Simulation summary

IrMo [P4/mmm]; r²SCAN; logarithmic mean energy of the phonons that couple in r2SCAN: 19.4 meV; London penetration depth without defects in r2SCAN: 31 nm; coherence length without defects in r2SCAN: 3120 nm; product of λ and the phonons' mean square energy in r2SCAN: 164 meV²; thermodynamic critical field at 0 K: 3 mT
IrMg2H3 [Fmmm]; r²SCAN; logarithmic mean energy of the phonons that couple in r2SCAN: 29.4 meV; product of λ and the phonons' mean square energy in r2SCAN: 540 meV²
Rh3LaB2 [P6/mmm]; r²SCAN; logarithmic mean energy of the phonons that couple in r2SCAN: 14.5 meV; London penetration depth without defects in r2SCAN: 52 nm; coherence length without defects in r2SCAN: 58 nm; spread of the superconducting gap over the Fermi surface in r2SCAN: 74 %; product of λ and the phonons' mean square energy in r2SCAN: 543 meV²
NaCaPdH6 [F-43m]; r²SCAN; logarithmic mean energy of the phonons that couple in r2SCAN: 70.2 meV; London penetration depth without defects in r2SCAN: 74 nm; coherence length without defects in r2SCAN: 77 nm; spread of the superconducting gap over the Fermi surface in r2SCAN: 12 %; product of λ and the phonons' mean square energy in r2SCAN: 7161 meV²; thermodynamic critical field at 0 K: 45 mT
Nb4KO6 [P4/mmm]; r²SCAN; logarithmic mean energy of the phonons that couple in r2SCAN: 23.5 meV; London penetration depth without defects in r2SCAN: 72 nm; coherence length without defects in r2SCAN: 103 nm; spread of the superconducting gap over the Fermi surface in r2SCAN: 132 %; product of λ and the phonons' mean square energy: 576 meV²
Ti2CaN3 [P-3m1]; r²SCAN; logarithmic mean energy of the phonons that couple in r2SCAN: 28.9 meV; London penetration depth without defects in r2SCAN: 68 nm; coherence length without defects in r2SCAN: 29 nm; spread of the superconducting gap over the Fermi surface in r2SCAN: 22 %; product of λ and the phonons' mean square energy in r2SCAN: 1091 meV²
InPdSc [P-62m]; r²SCAN; logarithmic mean energy of the phonons that couple in r2SCAN: 11.8 meV; London penetration depth without defects in r2SCAN: 71 nm; coherence length without defects: 778 nm; product of λ and the phonons' mean square energy in r2SCAN: 113 meV²
Au2YLu [Fm-3m]; r²SCAN; logarithmic mean energy of the phonons that couple in r2SCAN: 6.0 meV; London penetration depth without defects in r2SCAN: 44 nm; coherence length without defects in r2SCAN: 915 nm; product of λ and the phonons' mean square energy: 38 meV²